BiYK2S4 in #10, +2.25% uniaxial strain along [100] by DFT (LDA) (remark: without LO-TO splitting) → maximum zone-center phonon frequency (no LO-TO splitting) 267 cm-1